* ZrO₂:Ce (6.25 cat%) in the monoclinic P21/c phase, in-plane lattice fixed to the polar phase's (001) plane at -1% biaxial strain, most stable orientation of this phase, one Zr₃₀Ce₂O₆₄ special quasirandom structure: r2SCAN+rVV10 β 98.0 deg, unit-cell volume per cation site 34.86 Å3, average biaxial film stress σf (compressive negative) -5.1 GPa
* hcp Ru(0001) / 4 atomic planes of bcc Ta(110) / fcc Rh(111) junction, bottom/middle/top, surface cell ratio 11:9:11, ε_max = 0.3%, in-plane rotation of close-packed rows between adjacent crystals 5° (lower interface), 5° (upper interface): LAK + Landauer transport (remark: the same calculation in r2SCAN missed its lab check on sharp joins of pure metals; an idealized interface) Sharvin-corrected specific resistance 1.72 fΩ m², mean probability of electron backscattering into the lower Ru for incidence from that side 73.8 %, mean probability of electron backscattering into the upper Rh for incidence from that side 79.9 %, Landauer–Büttiker conductance per unit area 0.4461 ×10¹⁵ S/m²
* pre-reaction complex of the gas-phase ligand exchange SiCl(CH₃)₃ + BH₃ → SiHCl(CH₃)₂ + BH₂CH₃, total electron spin 0: r2SCAN-D4//ωB97X-D3(BJ) (remark: not checked against measurements) enthalpy relative to the separated reactants at 298 K -30.9 kJ mol⁻¹
* clean m-HfO₂(001), surface Hf atom (bonded to 5 O, and to 2 O of the adsorbate; 1.1 Å below the adsorbate-free surface's top heavy atom) beside reacted acetic acid (split into C2H3O (on Hf and O) and OH (on Hf)), coverage 0.95 × 10¹⁴ cm⁻²: r2SCAN+rVV10 (remark: the surface is metastable, as it has a lower form; other products may be lower) minimum bond distance r_min(Hf–O) 2.00 angstrom, Hf-O bond length (max) 2.40 angstrom, distance from Hf to the nearest O atom of the adsorbate 2.13 angstrom, longest surface–adsorbate Hf–O bond 2.17 angstrom
* Ru(Me-amd)2(CO)2 adsorbed on Ru(0001) precovered with 5.0 H per nm², 1.59 nm² cell, Me-amd: N,N'-dimethylacetamidinate: rev-vdW-DF2 (remark: the search may have missed a lower arrangement of the layer) shortest bond between an Ru atom of the adsorbate and an Ru atom of the surface 2.71 angstrom, minimum adsorbate–surface N–Ru distance 2.14 angstrom, minimum adsorbate–surface C–Ru distance 2.06 angstrom, minimum adsorbate–surface O–Ru distance 2.16 angstrom, r_max(Ru–N), adsorbate-internal bonds 2.26 angstrom, r_max(C–N), adsorbate-internal bonds 1.48 angstrom
* aqueous-phase hydrolysis of the Si-Ge linkage by water in the Si(GeH₃)₃-GeH₃ cluster representing SiGe, microsolvated by 3 additional waters, in pure water, direct adduct-free channel: ωB97M-V/C-PCM//B3LYP-D4 (remark: this method missed its lab check) free energy of the pre-reaction complex with respect to the isolated reactants at 25 °C 34.8 kJ mol⁻¹, G_rel of the intermediate after bond scission and attachment of a new group to the center (25 °C, reference: separated reactants) 130.8 kJ mol⁻¹, ΔG(separated reactants → TS2) at 25 °C with 2 H transfers in TS2 130.0 kJ mol⁻¹, ΔG(separated reactants → product complex) at 25 °C -8.6 kJ mol⁻¹
* Hf monovacancy in a-Hf₄₁Si₁₁N₄₈, mean value over the sites sampled: RPBE on r2SCAN geometries (remark: not checked against measurements; a learned potential made the glass; sites were chosen for an easy hop of the host's atom) energy barrier for a neighboring Hf atom to hop into the vacancy 1.65 eV
* hafnium silicate in I4₁/amd, Ge substitutional on Hf (GeHf), charge -2, atom: O with 1 Si at 1.60 Å and 1 Hf at 2.12 Å, 2.2 Å from the defect: r2SCAN ΔSCF (remark: such values missed their lab check) O 1s BE shift vs. pristine crystal -1.35 eV, initial-state term of ΔEB(O 1s) (defective minus perfect crystal) -1.20 eV, final-state relaxation contribution to the O 1s BE shift from the perfect-lattice value -0.15 eV
* loss of SiH₂ from cyclo[CH(SiH₂)CHCHCHCH](a) to give Cp(a) + SiH₂(a) on tetragonal-phase MoSi₂ (Si-terminated (112) surface): harmonic transition-state theory on optB88-vdW//rev-vdW-DF2 (remark: the same calculation in rev-vdW-DF2 missed its lab check on barriers; the surface itself rearranges; no saddle, as the path falls straight to the products) log10 k_fwd (s⁻¹) at 200 °C 4.8, log10 k_fwd (s⁻¹) at 300 °C 6.7, log10 k_fwd (s⁻¹) at 400 °C 8.0, log10 of the backward rate constant in site⁻¹ s⁻¹ at 300 °C and unit coverages 7.8
* reaction NH₂* + O* → NH* + OH* on the Co(0001) surface: RPBE//rev-vdW-DF2 activation energy relative to the separately adsorbed reactants 0.91 eV
* monoclinic zirconia in P2₁/c, Re substitutional on Zr (ReZr), spin state with total moment 2 μB for defect charge -1 and 1 μB for defect charge -2, metastable form of the defect at charge -2: DD-r2SCAN (remark: one charge is never the lowest (negative U)) (-/2-) charge transition level above the VBM 5.62 eV, (-/2-) charge transition level below the CBM 0.39 eV
* Ag self-diffusion along the Σ17 (410)[001] symmetric tilt grain boundary in fcc Ag: RPBE (remark: the same calculation in r2SCAN missed its lab check) V_Ag formation energy 0.27 eV, E_f(Ag_i) 0.17 eV